When EuOs2Si2 (I4/mmm) is calculated with r²SCAN, the incompressibility is 131 GPa. When tetragonal TiZrSb (I4/mmm) is calculated with GGA-PBE, the incompressibility is 116 GPa. When YMgPt2 (Fm-3m) is calculated with r²SCAN, the incompressibility is 117 GPa. When triclinic V2NaRbO6 (P-1) is calculated with r²SCAN, the incompressibility is 24 GPa. When monoclinic PaNa3Se4 (P2/c) is calculated with r2SCAN+rVV10, the incompressibility is 33 GPa. In experiments on Sb2S3 (Pnma), the bulk modulus is 26.9 GPa. When stibnite (Sb2S3) (Pnma) is calculated with r²SCAN, the incompressibility is 21 GPa. We ran r2SCAN+rVV10 on triclinic UPaO4Cl2 (P-1) and found that its incompressibility is 53 GPa. When rhombohedral trithorium tetranitride (Th3N4) (R-3m) is calculated with r2SCAN+rVV10, the incompressibility is 159 GPa.